Simulation summary

Calculations on an unsupported 6-cation-layer (001) slab cleaved from ferroelectric o-Hf$_{0.5}$Zr$_{0.5}$O$_2$ (Pca21) (polar axis c, Hf and Zr in alternate planes, in-plane lattice relaxed, with areas as cut, with 1 × (OH⁻ added on the positive face and H⁺ added on the negative face) per 26 Å² cell) with r²SCAN+rVV10 (remark: not checked against measurements) yield an effective coordination number in cation layer 1, counted from the positively polarized surface of 5.6, an effective coordination number in cation layer 2, counted from the positively polarized surface of 6.8, an effective coordination number in cation layer 3, counted from the positively polarized surface of 6.7, an effective coordination number in cation layer 4, counted from the positively polarized surface of 6.8, an effective coordination number in cation layer 5, counted from the positively polarized surface of 6.6 and an effective coordination number in cation layer 6, counted from the positively polarized surface of 5.7.
With r²SCAN+rVV10, we obtain for a slab model of the monoclinic ZrO$_2$ (110) surface (P21/c, free-standing, 6 cation layers) (bare) (remark: not checked against measurements) an ECN of cation layer 1 from each surface, averaged over the two sides of 5.3, an ECN of cation layer 2 from each surface, averaged over the two sides of 6.5 and an ECN of cation layer 3 from each surface, averaged over the two sides of 6.7.
With r²SCAN+rVV10, we obtain for a free-standing (-111) film of 5 cation layers cut from monoclinic (P21/c) HfO2 (at -3% biaxial strain, bare) (remark: not checked against measurements) an ECN of cation layer 1 from each surface, averaged over the two sides of 5.9, an ECN of cation layer 2 from each surface, averaged over the two sides of 6.8 and an ECN of cation layer 3 from each surface, averaged over the two sides of 6.8.